DFT results

InGaAl2O6 (R3), neutral Li interstitial, 40-atom cell, from the pure elements
functional: WC
remark: doubtful: it includes the strain energy of another functional's geometry
energy of formation: 1.03 eV

GeSb2Se2Te2 (#160), neutral vacant antimony site (next to 6 Se), 28-atom host supercell, chemical potentials taken from the elemental phases
functional: PET-OMat-S (machine-learned potential)
remark: doubtful: it includes the strain energy of another functional's geometry
energy of formation: 0.58 eV

Nb3Ga2 (#127), neutral vacant gallium site, supercell of 30 atoms, under gallium-rich conditions
functional: MACE-MPA-0 (machine-learned potential)
energy of formation: 2.78 eV

OsO2 (P42/mnm), neutral O vacancy, 24-atom cell, O-rich
functional: GGA-PBEsol
energy of formation: 4.47 eV

rhombohedral graphite (C) (R-3m), neutral C interstitial, 32-atom cell, from the pure elements
functional: AIREBO (force field)
remark: doubtful: it includes the strain energy of another functional's geometry
energy of formation: 5.86 eV

SnCSi6 (#160), neutral vacant carbon site, 32-atom host supercell, chemical potentials taken from the elemental phases
functional: vdW-DF-cx
remark: doubtful: it includes the strain energy of another functional's geometry
energy of formation: -0.99 eV

zinc orthosilicate (Zn2SiO4) (#122), neutral vacant zinc site, 28-atom host supercell, chemical potentials taken from the elemental phases
functional: GGA-PBEsol
energy of formation: 6.45 eV

orthorhombic magnesium silicon nitride (#33), neutral magnesium self-interstitial, 32-atom host supercell, chemical potentials taken from the elemental phases
functional: PET-OMat-S+D3(BJ) (machine-learned potential)
energy of formation: 7.21 eV

3C-carborundum (#216), neutral antisite carbon on the silicon sublattice, supercell of 54 atoms, under carbon-rich conditions
functional: TPSS
energy of formation: 3.08 eV

MgB2TiO6 (#148), neutral antisite magnesium on the titanium sublattice, 40-atom host supercell, chemical potentials taken from the elemental phases
functional: PET-OMat-S (machine-learned potential)
energy of formation: 5.35 eV

9R Li (R-3m), neutral Li interstitial, 48-atom cell, from the pure elements
functional: LDA
remark: doubtful: it includes the strain energy of another functional's geometry
energy of formation: 0.53 eV

GaAl2BN4 (Pm), neutral B vacancy, 32-atom cell, from the pure elements
functional: rev-vdW-DF2
remark: doubtful: a reported test of magnetic order or of stability may not show what is said of it
energy of formation: 4.36 eV

KCrO2 (C2/m), neutral H interstitial, 32-atom cell, from the pure elements
functional: GGA-PBEsol
remark: doubtful: it includes the strain energy of another functional's geometry
energy of formation: 1.96 eV

nickel cobalt sulphide (NiCo2S4) (#141), neutral antisite cobalt on the nickel sublattice, 28-atom host supercell, chemical potentials taken from the elemental phases
functional: GGA-PBE
energy of formation: 0.20 eV

lanthanum aluminum oxide (LaAlO3) (#74), neutral vacant lanthanum site, 40-atom host supercell, chemical potentials taken from the elemental phases
functional: MACE-MPA-0 (machine-learned potential)
energy of formation: 11.42 eV

gallium(III) phosphide (GaP) (#166), neutral antisite gallium on the phosphorus sublattice, supercell of 28 atoms, under gallium-rich conditions
functional: GGA-PBE
energy of formation: 1.14 eV